First-principles data

Mo at the [1-210](10-13) STGB in hcp Ru (tilt axis [1-210], boundary plane (10-13)), Γ = 1/0.67 atoms/nm²
functional: r2SCAN meta-GGA
remark: only its sign was checked against measurements; the host has moments that may be an artifact
effect of solute on work of separation, per solute atom, Rice-Wang (positive = cohesion-enhancing, negative = embrittling), ground-state solute site on either fracture surface: 0.02 eV
solute-induced change in work of separation, with the solute at its most stable site on either fracture surface: 0.00 J m-2

4H-SiC (space group P63mc), interstitial Pt, in its lowest form at each charge
functional: HSE06 hybrid DFT
remark: not checked against measurements
minimum principal component of the elastic dipole tensor, charge state +2, Fermi level at the valence band maximum (positive for expansion): 21.7 eV
intermediate principal double-force moment of the defect (elastic dipole, positive = expansive), charge +2, Fermi level at the top of the valence band: 33.8 eV
highest elastic dipole principal value for the defect with charge +2, Fermi level at the top of the valence band (expansion positive): 35.2 eV

cubic Cd3In (space group Pm-3m)
functional: HSE06 hybrid DFT
remark: not checked against measurements; the lattice has imaginary phonons at 295 K in one or more functionals
ρ₀ × λ, isotropic constant electron mean free path: 8.45 ×10⁻¹⁶ Ω m²

Rh(211) with adsorbed SiHOC(CH3)(CHC(CH3)(O))
functional: rev-vdW-DF2
remark: a bond is so stretched that an adsorbate may be little more than its pieces; some starts fell apart, so it may be short-lived
adsorbate net charge from Bader charge analysis: 0.39 e
change in work function due to adsorption of one adsorbate per 1.07 nm²: -0.59 eV
highest unscaled harmonic adsorbate frequency ω_max: 3032 cm-1

electron-impact ion-pair formation from gas-phase BClI giving BCl⁺ and I⁻
functional: r2SCAN-D4//ωB97X-D3(BJ)
remark: not checked against measurements
E_th (thermochemical, 0 K): 8.87 eV

bare Co(0001), reaction C4H9S* + H2O → BuSH + OH* at a full inhibitor layer of butanethiol (bound by BuSH → C4H9S* + ½ H2; 6.1 per nm²), 1.47 nm² cell
functional: RPBE//r2SCAN+rVV10
remark: r2SCAN+rVV10 missed its lab check on layers' densities and losses; a higher saddle may lie on the way
apparent barrier (transition state vs. separated reactants): 2.04 eV
highest barrier measured from an on-path minimum: 0.77 eV

pristine Si(001)(2×1), band of the scissor of SiH2 bonded to C and Ge (one mode per cell) at the reacting site after the step SiH3CH3(g) → SiH2CH3* + H* (at neighbouring atoms of two dimers in one row (bare Ge and bare Ge)), simulation cell of 2.4 nm²
functional: r2SCAN+rVV10
remark: the product may have lower forms
harmonic normal-mode frequency: 936 cm-1
harmonic vibrational frequency upon H-to-D isotopic substitution: 688 cm-1

free-standing θ-Al2O3(001) slab (C2/m) with 7 cation layers, hkl relative to a 11.8 Å × 2.9 Å × 5.6 Å cell, unpassivated
functional: r2SCAN+rVV10
remark: not checked against measurements
⟨M–O⟩ bond length of 2-coordinated O at the higher-vacuum-level termination: 1.66 Å
mean Bader charge q_B of oxygen with 2 cation neighbours at the face where the vacuum level is higher: -1.61 e
⟨M–O⟩ bond length of 3-coordinated O at the higher-vacuum-level termination: 1.86 Å
mean Bader charge q_B of oxygen with 3 cation neighbours at the face where the vacuum level is higher: -1.66 e
⟨M–O⟩ bond length of 4-coordinated O at the higher-vacuum-level termination: 1.98 Å
mean Bader charge q_B of oxygen with 4 cation neighbours at the face where the vacuum level is higher: -1.68 e

cubic ruthenium aluminide (space group Pm-3m), interstitial Cl (Cl_i)
functional: LAK + defect scattering theory
remark: not checked against measurements
dρ_0/dc (c → 0): 5.37 μΩ cm per at.%

bare amorphous HfO2, etch step CH3Cl(g) → CH3 (on 1 O) + Cl (on 1 Hf) (CH3Cl breaking its C-Cl bond), 1.19 nm² cell
functional: transition-state theory on r2SCAN+rVV10
remark: not checked against measurements; one patch of a glass that a learned potential made
common logarithm of the reaction frequency per free site in s⁻¹ at 250 °C, gas supplied at 1 Torr: -1.1
common logarithm of the reaction frequency per free site in s⁻¹ at 600 °C, gas supplied at 1 Torr: 0.2
log10(k/s⁻¹) from the adsorbed state at 25 °C: -9.2
log10(k/s⁻¹) from the adsorbed state at 250 °C: 0.0
log10(k/s⁻¹) from the adsorbed state at 600 °C: 5.0

one In atom on free-standing monolayer 1H-MoSe2 with two Se vacancies, one in each face and as close as they can be
functional: HSE06+rVV10 on r2SCAN+rVV10 geometries
remark: the same calculation in r2SCAN+rVV10 missed its lab check; the top is a crossing of two electronic states
saddle-point energy for passing through, measured from the free-atom limit: -0.35 eV
saddle-point energy for permeation through the sheet, relative to an adatom on the pristine sheet: 0.97 eV

transition state of the gas-phase protolysis Ru(C2H5)Cp(CO)2 + N2H4 → Ru(NH2NH)Cp(CO)2 + C2H6, singlet-state reaction
functional: ωB97X-D3(BJ)
magnitude of the imaginary wavenumber: 1472 cm-1
Ru–H bond length (additional bond between the reactants): 1.94 Å
bond order (Mayer) of the additional Ru···H bonding interaction between the reactants: 0.14
Σq_Hirshfeld (atoms of reactant 1): -0.17 e

InGaZnO4 (amorphous, low density, 5.24 g/cm³), O atom (neighbours Zn at 1.97 Å (which has 4 O), Zn at 1.98 Å (4 O), In at 2.16 Å (6 O), In at 2.18 Å (5 O); 3.59 Å from the defect) at an O vacancy (charge +1; the missing O was bonded to 2 In and 1 Zn; nearest metals In at 2.0 Å, In at 2.0 Å, Zn at 2.2 Å, Zn at 3.1 Å and Ga at 3.1 Å)
functional: r2SCAN meta-GGA
remark: not checked against measurements; a learned potential made the glass; this form is never the stable one in HSE06
Fermi contact coupling A_iso of ¹⁷O: -52.2 MHz
principal value of A(¹⁷O) with the smallest magnitude: -44.6 MHz
¹⁷O hyperfine tensor eigenvalue of second-largest magnitude: -44.7 MHz
principal value of A(¹⁷O) with the largest magnitude: -67.4 MHz

amorphous In-Ga-Zn-O (In:Ga:Zn = 2:1:1), Zn atom (bonded to 4 O; 3.72 Å from the defect) at an O vacancy (charge +2; the missing O was bonded to 2 In and 1 Ga; nearest metals In at 2.2 Å, Ga at 2.7 Å, Zn at 2.7 Å, In at 2.7 Å and Zn at 3.0 Å)
functional: LAK on r2SCAN geometries
remark: such values missed their lab check; a learned potential made the glass
⁶⁷Zn quadrupolar coupling constant C_Q: 19.6 MHz

electron-induced loss of a singly charged chlorine cation from gas-phase ZnClI leaving neutral ZnI and 2 free electrons
functional: r2SCAN-D4//ωB97X-D3(BJ)
remark: not checked against measurements
E_th (thermochemical, 0 K): 17.32 eV

methylated amorphous SiO2 (a model of SiOCH), with 2.8 Si-CH3 and 1.4 OH per nm², reaction C-H* + RuO4 → C-(RuO4·H)* at a full inhibitor layer of (dimethylamino)trimethylsilane (bound by SiMe3(NMe2) + H* → SiC3H9* + C2H7N; 0.7 per nm²), 1.45 nm² cell
functional: r2SCAN+rVV10
remark: one patch of a glass that a learned potential made; the slab may have a lower form
q_B(reacting C, TS) from Bader charge analysis: -0.83 e
q_B(reacting H, TS) from Bader charge analysis: 0.43 e

amorphous In-Ga-Zn-O (In:Ga:Zn = 3:1:2), H atom (neighbours Zn at 1.73 Å (which has 4 O), In at 1.87 Å (5 O); nearest O at 2.36 and 2.39 Å) at interstitial H (charge 0; as H on metal; nearest metals Zn at 1.7 Å, In at 1.9 Å, In at 2.8 Å, Zn at 2.9 Å and Zn at 3.0 Å)
functional: HSE06 on r2SCAN geometries
remark: a learned potential made the glass; the structure isn't a minimum in HSE06; this form is never the stable one in HSE06
integrated s spin density within the atom's PAW sphere: 0.132 electrons

HfZrO4 (space group Pc), S on O's site, polar orthorhombic phase, Hf and Zr in alternate (001) planes, charge +2, on the O site with 2 Hf at 2.04 to 2.13 Å and 1 Zr at 2.17 Å, atom: O with 1 S at 1.70 Å, 1 Hf at 2.09 Å and 1 Zr at 2.23 Å, 1.7 Å from the defect
functional: PBEsol ΔSCF on r2SCAN geometries
remark: such values missed their lab check
O 1s core-level shift relative to the same site in the perfect crystal: 2.29 eV
O 1s XPS chemical shift vs. the mean of all oxygen sites in the defect-free crystal: 2.06 eV

Ag at the Σ7 (111) twist grain boundary in fcc Cu, with 0.86 solute atoms per square nanometre
functional: DFT (PBEsol)
remark: the same calculation in r2SCAN missed its lab check
energy change on moving the solute from its most stable bulk Cu site to the most stable segregation site (negative if bound): -0.16 eV

a-Si3N4 with an areal density of 4.3 per nm² for NH2 and 4.3 per nm² for NH, reaction [C6H5O]* + MoO2Cl2 → Cl* + [C6H5O]MoO2Cl at a full inhibitor layer of phenol (bound by phenol → C6H5O* + H*; 1.7 per nm²), supercell area of 1.16 nm²
functional: r2SCAN+rVV10
remark: one patch of a glass that a learned potential made; the slab has a lower form
interatomic distance between the reacting molybdenum and oxygen atoms at the transition state: 2.36 Å
interatomic distance between the reacting chlorine and silicon atoms at the transition state: 2.22 Å
interatomic distance between the reacting molybdenum and chlorine atoms at the transition state: 3.14 Å
interatomic distance between the reacting oxygen and silicon atoms at the transition state: 1.91 Å

the product complex of the gas-phase protolysis Ir(acac)(cod) + CH3OH → Ir(CH3O)(cod) + Hacac, singlet; Hacac: acetylacetone (enol), acac: acetylacetonate, cod: 1,5-cyclooctadiene
functional: ωB97X-D3(BJ)
entropy relative to the separated reactants at 298 K and 1 bar: -159.2 J/(mol K)
Σq_Hirshfeld (atoms of reactant 1): 0.17 e

P-substituted Si3Ge (P-4m2 host, 2.08% P occupancy of the Si sites, 7.5×10²⁰ dopants per cm³), ordered alloy, periodic array of neutral dopants, site beside 4 Si, at the undoped r2SCAN lattice, site symmetry -42m, no spin-orbit coupling
functional: LAK on r2SCAN geometries
remark: the same calculation in HSE06 missed its lab check; another form is close in energy, and other methods may prefer it; the sampled k-points may miss some valleys
optical effective mass of the undoped host with the same number of electrons added in a jellium background: 0.456 m₀
bare plasma energy of the jellium-doped host at the same electron density: 1.51 eV

pristine TiN(100), F atom (bonded to Ti of the surface; one of 4 alike) of reacted SF6 (split into F2S (with no bond to the surface) and 4 × F (on Ti)), adsorbate coverage of 0.86 per nm²
functional: PBEsol ΔSCF on r2SCAN+rVV10 geometries
remark: not checked against measurements; other products may be lower
F 1s binding energy shift relative to F bonded to S in gas-phase SF6 (work function of the adsorbate-free surface added): -8.17 eV

gas-phase protonolysis TS for ZrF4 + N2H4 → Zr(NH2NH)F3 + HF, singlet-state reaction
functional: ωB97X-D3(BJ)
Zr-F distance (breaking bond): 3.38 Å
Mayer bond order of the breaking Zr–F bond: 0.07
H-N distance (breaking bond): 1.65 Å
Mayer bond order of the breaking H–N bond: 0.14
Zr-N distance (forming bond): 2.09 Å
Mayer bond order of the forming Zr-N bond: 1.03

cubic carbon (space group Fd-3m), recoil event initiated on the carbon sublattice, 4 C nearest neighbours, 184-atom supercell at 0 K, initial velocity ~3° from [100] and 52° from the vector to one of those neighbours, aimed to miss the C atom 3.5 Å ahead by 0.2 Å
functional: r2SCAN molecular dynamics
remark: not checked against measurements; from the kinematics of one head-on collision with a free atom
kinematic threshold energy E_th of incident Xe ions for any lasting lattice damage: 101 eV
threshold electron energy for any lasting knock-on damage: 149 keV

rearranged form of bare C54-TiSi2(001), after adsorbing 11.5 Cl per nm², reaction 1/2 Cl2(g) → Cl(surface), 1.57 nm² cell
functional: rev-vdW-DF2//r2SCAN+rVV10
remark: not checked against measurements; a rebuilt layer, which a real surface needn't reach
mean reaction energy between zero coverage and this coverage: -2.07 eV
mean ΔE_rxn from 7.7 nm⁻² up to this coverage: -1.53 eV

F⁻-induced Si-O bond rupture with NH4⁺ present in the SiF3-OSiH3 cluster model of SiO2 in aqueous media, associative route in 1 M pre-associated etchant with 3 extra explicit solvent waters
functional: ωB97M-V/C-PCM//B3LYP-D4
remark: this method missed its lab check
Gibbs free energy of the reactant complex relative to the separated reactants at 25 °C: 35.1 kJ mol⁻¹
relative Gibbs energy of intermediate 1 (adduct, 25 °C, separated reactants = 0): -24.6 kJ mol⁻¹
G(TS2) − ΣG(isolated reactants) for the Si–O bond-forming step at 25 °C: -11.3 kJ mol⁻¹
second-intermediate free energy referenced to the free reactants (adduct, 25 °C): -23.5 kJ mol⁻¹
ΔG(TS3, 3 H transfers) vs. separated reactants at 25 °C: 14.4 kJ mol⁻¹
ΔG(separated reactants → adduct IM3) at 25 °C: -4.5 kJ mol⁻¹

AlCp adsorbed on Al-terminated γ-TiAl(110)
functional: detailed balance with unit sticking on optB88-vdW//rev-vdW-DF2
remark: the same calculation in rev-vdW-DF2 missed its lab check on binding energies
log10 k_des(200 °C) in s⁻¹: -3.8
log10 k_des(300 °C) in s⁻¹: -0.4
log10 k_des(400 °C) in s⁻¹: 1.9

amorphous In-Ga-Zn-O (In:Ga:Zn = 5:1:6), O atom (neighbours Zn at 2.05 Å (which has 5 O), In at 2.12 Å (5 O), In at 2.17 Å (5 O), Zn at 2.19 Å (4 O); 2.44 Å from the defect) at an O vacancy holding two H (charge 0; as two H on metals; the missing O was bonded to 1 In and 3 Zn; nearest metals Zn at 1.9 Å, Zn at 1.9 Å, In at 2.1 Å, Zn at 2.2 Å and In at 3.6 Å)
functional: r2SCAN meta-GGA
remark: not checked against measurements; a learned potential made the glass; with the core hole its sign may differ
ΔE_B(O 1s, initial state) with respect to the pristine-film O average: 0.09 eV
initial-state O 1s core-level binding energy shift relative to the same atom in the defect-free structure: 0.45 eV

fragmentation of gaseous Fe(OH) into Fe⁻ and OH upon electron attachment
functional: CCSD(T)//ωB97X-D3(BJ)
remark: not checked against measurements; a ground state's spin is unsure
E_th (thermochemical, 0 K): 3.54 eV

amorphous In-Ga-Zn-O (In:Ga:Zn = 3:1:1), O atom (bonded to 2 Ga and 1 Zn at 1.80 to 1.95 Å), quenched sample no. 2, free of defects
functional: LAK on r2SCAN geometries
remark: such values missed their lab check; a learned potential made the glass
electric quadrupole coupling constant C_Q of the O-17 nucleus: 4.54 MHz

rutile TiO2 supercell (8 formula units) containing 1 interstitial H plus 1 Al substituting for Ti, most stable configuration found, fully relaxed cell, P1 symmetry
functional: r2SCAN+rVV10
remark: not checked against measurements
Ti-site ECoN: 5.7
max. Ti displacement from ideal site: 0.23 Å
max. O displacement from ideal site: 0.22 Å
average length of the bonds to hydrogen: 0.979 Å
shortest nearest-neighbour bond length at H sites: 0.979 Å
H-site ECoN: 1